Computed values

According to B3LYP-D4/C-PCM, the second transition state in the aqueous cleavage of the Ge-O bond of Ge(OH)3-OSi(OH)3 (a cluster model of SiGe's oxide) by water (3 further explicit waters, in pure water, associative path; at this point: 2 H transfers) has a Ge-O distance (bond to the leaving group) of 1.890 Å and a magnitude of the imaginary frequency of 617 cm-1.
According to B3LYP-D4/C-PCM, the fourth transition state in the aqueous cleavage of the Ge-O bond of Ge(OH)F2-OGe(OH)3 (a cluster model of GeO2) by acid hydrolysis with H3O⁺ (3 further explicit waters, etchant at 1 mol/L, associative path; at this point: Ge-O breaks and H transfer) has a Ge-O distance (bond to the leaving group) of 2.811 Å and a magnitude of the imaginary frequency of 66 cm-1.
At the B3LYP-D4/C-PCM level, the first transition state in the aqueous cleavage of the Ge-O bond of GeCl2(OH)-OGeH3 (a cluster model of GeO2) by acid hydrolysis with H3O⁺ (3 further explicit waters, etchant at 1 mol/L, associative path; at this point: Ge-O forms) shows a Ge-O distance (bond to the leaving group) of 1.744 Å, a magnitude of the imaginary frequency of 48 cm-1, a Ge-O distance (forming bond) of 2.778 Å and an angle between the forming bond and the bond to the leaving group of 76 degrees.
At the B3LYP-D4/C-PCM level, the third transition state in the aqueous cleavage of the Ge-O bond of Ge(OH)3-OSiH3 (a cluster model of SiGe's oxide) by acetic acid (3 further explicit waters, etchant at 1 mol/L, associative path; at this point: Ge-O breaks) shows a Ge-O distance (bond to the leaving group) of 2.872 Å and a magnitude of the imaginary frequency of 49 cm-1.
At the B3LYP-D4/C-PCM level, intermediate 1 in the scission of the Ge-O bond of GeO2 (cluster model GeCl2(OH)-OGeH3) by HCl in an aqueous medium (3 further explicit waters, etchant at 1 mol/L, its parts already together, associative path; at this point: adduct) shows a Ge-O distance (bond to the leaving group) of 1.789 Å.
At the B3LYP-D4/C-PCM level, the third intermediate in the aqueous cleavage of the Ge-O bond of GeF3-OSiH3 (a cluster model of SiGe's oxide) by H2O2 (keeping its O-O bond) (3 further explicit waters, etchant at 1 mol/L, associative path; at this point: adduct) shows a Ge-O distance (bond to the leaving group) of 2.010 Å.
At the B3LYP-D4/C-PCM level, the fourth transition state in the aqueous cleavage of the Ge-O bond of Ge(OH)F2-OGe(OH)3 (a cluster model of GeO2) by HF with H3O⁺ (3 further explicit waters, etchant at 1 mol/L, its parts already together, associative path; at this point: Ge-O breaks and H transfer) shows a Ge-O distance (bond to the leaving group) of 2.887 Å and a magnitude of the imaginary frequency of 44 cm-1.
At the ωB97X-D3(BJ) level, gaseous Ge(OH)2⁺ (doublet, cation of: dihydroxogermanium) shows a Ge-O distance (center to ligand) of 1.716 Å and a O-Ge-O angle of 110 degrees.
At the B3LYP-D4/C-PCM level, the third intermediate in the aqueous cleavage of the Ge-O bond of GeF3-OGe(OH)3 (a cluster model of GeO2) by HF with H3O⁺ (3 further explicit waters, etchant at 1 mol/L, its parts already together, associative path; at this point: adduct) shows a Ge-O distance (bond to the leaving group) of 1.977 Å.
At the B3LYP-D4/C-PCM level, the second intermediate in Ge–O bond cleavage of Ge(OH)F2-OGe(OH)3 (GeO2 cluster model) by HF in water (3 further explicit waters, etchant at 1 mol/L, associative path; at this point: adduct) shows a Ge-O distance (bond to the leaving group) of 1.862 Å.
According to B3LYP-D4/C-PCM, the first transition state in the aqueous cleavage of the Ge-O bond of Ge(OH)2F-OSiH3 (a cluster model of SiGe's oxide) by H2O2 (keeping its O-O bond) (3 further explicit waters, etchant at 1 mol/L, associative path; at this point: Ge-O forms and H transfer) has a Ge-O distance (bond to the leaving group) of 1.794 Å, a magnitude of the imaginary frequency of 471 cm-1, a Ge-O distance (forming bond) of 2.052 Å and an angle between the forming bond and the bond to the leaving group of 85 degrees.
According to B3LYP-D4/C-PCM, the fifth transition state in the aqueous cleavage of the Ge-O bond of GeF3-OGe(OH)3 (a cluster model of GeO2) by H2O2 (keeping its O-O bond) (3 further explicit waters, etchant at 1 mol/L, associative path; at this point: H transfer) has a Ge-O distance (bond to the leaving group) of 2.004 Å and a magnitude of the imaginary frequency of 480 cm-1.
At the B3LYP-D4/C-PCM level, the second transition state in the aqueous cleavage of the Ge-O bond of GeCl(OH)2-OGeH3 (a cluster model of GeO2) by acid hydrolysis with H3O⁺ (3 further explicit waters, etchant at 1 mol/L, associative path; at this point: H transfer) shows a Ge-O distance (bond to the leaving group) of 1.961 Å and a magnitude of the imaginary frequency of 463 cm-1.
At the B3LYP-D4/C-PCM level, GeH2(GeH3)-OH(aq) (before any attack on the bond shown by the dash) shows a Ge-O distance (bond to the leaving group) of 1.837 Å.
According to B3LYP-D4/C-PCM, the second intermediate in the aqueous cleavage of the Ge-O bond of Ge(OH)3-OSi(OH)3 (a cluster model of SiGe's oxide) by H2O2 (keeping its O-O bond) (3 further explicit waters, etchant at 1 mol/L, associative path; at this point: adduct) has a Ge-O distance (bond to the leaving group) of 2.026 Å.
According to B3LYP-D4/C-PCM, the first transition state in the aqueous cleavage of the Ge-O bond of Ge(OH)3-OSiH3 (a cluster model of SiGe's oxide) by HO2⁻ (keeping its O-O bond) (3 further explicit waters, etchant at 1 mol/L, associative path; at this point: Ge-O forms) has a Ge-O distance (bond to the leaving group) of 1.790 Å, a magnitude of the imaginary frequency of 80 cm-1, a Ge-O distance (forming bond) of 2.907 Å and an angle between the forming bond and the bond to the leaving group of 175 degrees.